When NiSi3P2 (P1) is calculated with DFT (r2SCAN) (remark: metallic, and in good metals electrons carry most of the heat), the Pugh's ratio B/G is 1.34, the longitudinal sound velocity is 8.09 km s⁻¹, the transverse sound velocity is 4.95 km s⁻¹, the average speed of sound is 5.46 km s⁻¹, the θ$_{Debye}$ is 650 K and the lower limit of lattice thermal conductivity is 1.6 W/m-K.

We ran r²SCAN+rVV10 on CuNpO$_{2}$(TeO$_{3}$)$_{2}$ (P$\bar{1}$) and found that its hole density-of-states effective mass is 2.6 m0, its effective density of states at the valence band edge at 300 K is 1e+20 per cm³ and its VB1–VB2 splitting in the spin channel of the VBM is 0.07 eV.

We ran r²SCAN+rVV10 on BiPtTe (P3m1) and found that its free-carrier plasma frequency is 5.88 eV, its v$_{F}$,rms is 8.59 ×10⁵ m/s, its ρλ is 13.3 ×10⁻¹⁶ Ω m², its smallest intraband plasma frequency is 4.69 eV, its maximum plasma frequency is 6.40 eV and its product of resistivity and electron mean free path along the most favourable axis is 11.3 ×10⁻¹⁶ Ω m².

When CsAgPuTe$_{3}$ (Cmcm) is calculated with r²SCAN+rVV10, the electron m* (∥ a) is 4.4 m0 and the electron effective mass m$_{e}$* along the c direction is 5.5 m0.

We ran hybrid DFT (HSE06) on Mg$_{6}$Sn$_{2}$Ge (P$\bar{3}$m1) and found that its calculated smallest direct gap is 0.67 eV, its calculated band gap with SOC is 0.16 eV and its calculated minimum vertical band gap in the presence of SOC is 0.51 eV.

We ran hybrid DFT (HSE06) on Ni$_{15}$Ti$_{4}$O$_{24}$ (P$\bar{3}$m1) and found that its largest sphere-integrated Ni moment magnitude is 1.71 μB and its largest sphere-integrated O moment magnitude is 0.10 μB.

When ScMnFeC$_{2}$ (I$\bar{4}$m2) is calculated with DFT (r2SCAN), the reflectance at a wavelength of 450 nm is 48 %, the reflectance at a wavelength of 550 nm is 50 %, the reflectance at a wavelength of 633 nm is 51 % and the reflectance at a wavelength of 650 nm is 52 %.

When HfTiFeRu (P4mm) is calculated with DFT (r2SCAN), the density of states at the Fermi level is 0.28 per eV per atom.

When Mg$_{3}$Ru$_{3}$Ga$_{2}$B (P$\bar{6}$2m) is calculated with DFT (r2SCAN), the reflectance at a wavelength of 450 nm is 44 %, the reflectance at a wavelength of 550 nm is 49 %, the reflectance at a wavelength of 633 nm is 52 % and the reflectance at a wavelength of 650 nm is 53 %.

When ordered Cs$_{2.5}$K$_{0.5}$Bi (P$\bar{6}$m2) is calculated with r²SCAN+rVV10, the convex hull distance ΔE$_{hull}$ is 24 meV atom⁻¹, the E$_{coh}$ per atom is 1.76 eV atom⁻¹, the D$_{calc}$ is 4.30 g/cm³ and the formation energy with SOC is -0.516 eV atom⁻¹.

We ran DFT (r2SCAN) on Al(SeO4)F (C2/c) and found that its CBM effective mass is 0.59 m0.

When La$_{2}$In$_{3}$Al$_{2}$ (C2/m) is calculated with DFT (r2SCAN), the unscreened intraband plasma energy is 3.54 eV, the minimum unscreened plasma energy over polarizations is 2.43 eV, the energy of the lowest-lying plasmon is 12.11 eV, the Q$_{LSP}$ (−ε′/ε″) at 633 nm is 0.05, the solar absorptance α$_{s}$ (opaque) is 39 % and the visible transmittance T$_{vis}$ at a film thickness of 10 nm is 17 %.

We ran r²SCAN+rVV10 on Al$_{3}$AsTe$_{3}$ (Cm) and found that its C$_{46}$ is 6.4 GPa.

We ran DFT (r2SCAN) on Sr$_{2}$AsN$_{2}$ (C2/m) and found that its shear modulus μ is 16.1 GPa, its Young's modulus E is 41.7 GPa, its Poisson's ratio (μ) is 0.29, its D$_{calc}$ is 3.98 g/cm³, its modulus of hydrostatic compression is 30.6 GPa and its elastic anisotropy index Aᵁ is 7.5.

We ran DFT (r2SCAN) on CuAuZn$_{2}$ (I$\bar{4}$m2) and found that its unscreened intraband plasma energy is 7.92 eV, its minimum unscreened plasma energy over polarizations is 6.44 eV, its Q$_{LSP}$ (−ε′/ε″) at 633 nm is 0.88, its solar absorptance α$_{s}$ (opaque) is 24 %, its visible transmittance T$_{vis}$ at a film thickness of 10 nm is 24 % and its width of the energy range where the principal components of Re ε differ in sign is 0.00 eV.

When LaBi2O4Te (P4/mmm) is calculated with DFT (r2SCAN), the ε″ (interband, 3 eV) is 2.9 and the ε″ (interband, 5 eV) is 12.